First-principles data

hexagonal Ti5In in P-62m, No. 189 / HSE06 / theoretical energy gap 0.0 eV